Simulation summary

hybrid DFT (HSE06) run on SrMg₅ (space group P6/mmm), neutral Hᵢ, 72 atoms per supercell finished: N(E) within ~0.4 eV of E_F = 0.475 states/eV per atom
DFT (r2SCAN) run on NbWMo2Si8 (space group I4/mmm), neutral Si-on-Mo antisite, 24-atom cell finished: N(E) within ~0.4 eV of E_F = 0.253 states/eV per atom
DFT (PBEsol) run on LaAg₂SnGe (space group I4mm) finished: N(E) within ~0.4 eV of E_F = 0.279 states/eV per atom
HSE12s run on Ni6AgS8 (space group R-3), neutral S vacancy (next to 1 Ag and 3 Ni), 30-atom cell finished: N(E) within ~0.4 eV of E_F = 0.316 states/eV per atom
r2SCAN+SOC run on NaUO4 (space group R-3m), neutral U vacancy, 24-atom cell (remark: doubtful) finished: N(E) within ~0.4 eV of E_F = 0.202 states/eV per atom
DFT (PBEsol) run on Hf₄ZrN₄ (space group I4/m), W_Hf, substituted fraction x = 1/16 finished: N(E) within ~0.4 eV of E_F = 0.383 states/eV per atom
r2SCAN+D3(BJ) run on Zr₄CO (space group Pnc2) finished: N(E) within ~0.4 eV of E_F = 0.680 states/eV per atom
DFT (PBEsol) run on Sn4C2PSe (space group Amm2) finished: N(E) within ~0.4 eV of E_F = 0.220 states/eV per atom
mBEEF run on YbFe₂ (space group P6₃/mmc) (remark: 4f moments left out) finished: N(E) within ~0.4 eV of E_F = 0.997 states/eV per atom, spin polarisation near the Fermi level = -60.45 %, maximum atom-resolved spin moment = 2.419 μ_B
rVV10 run on AlSbSe₄ (space group C2/m), neutral Alᵢ, 36 atoms per supercell (remark: doubtful: it relaxed to a cell whose proportions differ from the given one's by over 8%) finished: N(E) within ~0.4 eV of E_F = 0.397 states/eV per atom
hybrid DFT (HSE06) run on Au₅Ga₂Sn₂ (space group P1̄) finished: N(E) within ~0.4 eV of E_F = 0.282 states/eV per atom
DFT (r2SCAN) run on BaMg₂InGa (space group I4mm) finished: N(E) within ~0.4 eV of E_F = 0.485 states/eV per atom